r2SCAN+rVV10 gives a freestanding (110)-oriented HfO$_2$ thin film 8 cation layers thick, cut from the ferroelectric orthorhombic Pca2_1 phase (polar axis c, with 5 H2O taken up on each face per 36 Å² cell) (remark: not checked against measurements; some molecules are loosely bound and turn easily; sensitive to the arrangement of H) a mean cation Bader charge in cation layer 1 (counted from the face with the higher vacuum level) of 2.68 e, a mean cation Bader charge in cation layer 2 (counted from the face with the higher vacuum level) of 2.66 e, a mean cation Bader charge in cation layer 3 (counted from the face with the higher vacuum level) of 2.66 e, a mean cation Bader charge in cation layer 4 (counted from the face with the higher vacuum level) of 2.66 e, a mean cation Bader charge in cation layer 5 (counted from the face with the higher vacuum level) of 2.66 e and a mean cation Bader charge in cation layer 6 (counted from the face with the higher vacuum level) of 2.66 e.
r2SCAN+rVV10 gives a free-standing (-111) film of 5 cation layers cut from monoclinic (P21/c) ZrO2 (with 6 H2O taken up on each face per 44 Å² cell) (remark: not checked against measurements) a mean cation Bader charge in cation layer 1 (counted from the surface, mean of both faces) of 2.68 e, a mean cation Bader charge in cation layer 2 (counted from the surface, mean of both faces) of 2.67 e and a mean cation Bader charge in cation layer 3 (counted from the surface, mean of both faces) of 2.68 e.
r2SCAN+rVV10 predicts that an unsupported 8-cation-layer Hf$_{0.5}$Zr$_{0.5}$O$_2$ ($\bar{1}$01) slab cleaved from the monoclinic P21/c phase (Hf and Zr in alternate planes, at +3% biaxial strain, bare) (remark: not checked against measurements) has a mean cation Bader charge in cation layer 1 (counted from the surface, mean of both faces) of 2.59 e, a mean cation Bader charge in cation layer 2 (counted from the surface, mean of both faces) of 2.65 e, a mean cation Bader charge in cation layer 3 (counted from the surface, mean of both faces) of 2.66 e and a mean cation Bader charge in cation layer 4 (counted from the surface, mean of both faces) of 2.67 e.
r2SCAN+rVV10 predicts that a free-standing (100) film of 12 cation layers cut from rock salt (Fm-3m) AlN (bare) (remark: not checked against measurements) has a mean cation Bader charge in cation layer 1 (counted from the surface, mean of both faces) of 2.44 e, a mean cation Bader charge in cation layer 2 (counted from the surface, mean of both faces) of 2.47 e, a mean cation Bader charge in cation layer 3 (counted from the surface, mean of both faces) of 2.47 e, a mean cation Bader charge in cation layer 4 (counted from the surface, mean of both faces) of 2.47 e, a mean cation Bader charge in cation layer 5 (counted from the surface, mean of both faces) of 2.47 e and a mean cation Bader charge in cation layer 6 (counted from the surface, mean of both faces) of 2.47 e.
r2SCAN+rVV10 predicts that an unsupported (101) thin film of I41/amd anatase TiO$_2$ with a thickness of 5 metal-atom layers (bare) (remark: not checked against measurements) has a mean cation Bader charge in cation layer 1 (counted from the surface, mean of both faces) of 2.30 e, a mean cation Bader charge in cation layer 2 (counted from the surface, mean of both faces) of 2.35 e and a mean cation Bader charge in cation layer 3 (counted from the surface, mean of both faces) of 2.36 e.